First-principles data

1. As4Se2S3 [C2/c], -3.6% uniaxial strain along [100], other dimensions held: r2SCAN+D3(BJ) electron band mass 0.54 m_e
2. cubic GeC2N4 [Pn-3m, no. 224]: DFT-PBEsol computed energy band gap 4.55 eV
3. tetragonal AgBa2SbO6 [I4/m, no. 87]: DFT-HSE06 computed energy band gap 2.07 eV
4. trigonal Ge2Sn2S5Se3 [P3m1, no. 156], at 2 GPa: HSE12 computed smallest direct gap 1.645 eV
5. C6H7N3OS [P21/c], at 3 GPa: rVV10 computed smallest direct gap 2.060 eV
6. orthorhombic VCa3N3 [Cmcm, no. 63]: DFT-r2SCAN (remark: doubtful: it includes the strain energy of another functional's geometry) formation energy from the elements -1.29 eV atom⁻¹
7. monoclinic TlK2CsCl4 [P2/m, no. 10], +1% biaxial strain in the (010) plane: DFT-HSE06 lowest photon energy hν with α ≥ 10 μm⁻¹ 5.313 eV, reflectivity at 589 nm 6.730 %, real refractive index (589 nm) 1.701, k at 589 nm 0.000, real refractive index (193 nm) 2.008, k at 193 nm 0.861
8. orthorhombic Al2Ru [Fddd, no. 70], +3.6% uniaxial strain along [010]: DFT-PBEsol strain energy 15.28 meV/atom, σ (uniaxial, tension positive) 9.485 GPa
9. hexagonal lanthanum oxide [P-3m1, no. 164], +1% biaxial strain in the (11-20) plane: DFT-PBEsol strain energy 1.339 meV/atom, half-trace of the in-plane stress tensor (compression negative) 1.500 GPa
10. trigonal B2Al2NP3 [P3m1, no. 156]: HSE12s computed smallest direct gap 0.440 eV
11. AuIn2 [Pnma], -1.6% biaxial strain in the (100) plane: DFT-r2SCAN strain energy 3.420 meV/atom, half-trace of the in-plane stress tensor (compression negative) -1.466 GPa
12. trigonal NiRbO6I [P312, no. 149]: DFT-r2SCAN elastic stiffness coefficient c33 64.46 GPa, elastic stiffness coefficient c44 15.61 GPa, Poisson's ratio (Hill) 0.284, longitudinal wave velocity of the polycrystalline aggregate 4.806 km/s, polycrystalline shear wave velocity 2.639 km/s, Debye temperature from elastic constants 353.1 K
13. trigonal Sc2H2ClBr3 [P3m1, no. 156]: HSE06+D3 computed smallest direct gap 3.850 eV, harmonic mean of the directional hole effective masses 1.552 m_e
14. orthorhombic CdCa2O3 [Immm, no. 71]: DFT-r2SCAN ρ_calc 4.941 g/cm³, average nearest-neighbor distance 2.373 Å, unit-cell edge length a 3.377 Å, b-axis length 4.768 Å, lattice constant c 10.04 Å, average nearest-neighbor distance at the 6-coordinate Cd site 2.386 Å
15. orthorhombic GaPdNiY2 [Imm2, no. 44]: DFT-r2SCAN computed energy band gap 0.00 eV
16. triclinic AlSeCl7 [P1, no. 1]: r2SCAN+D3(BJ) computed energy band gap 3.21 eV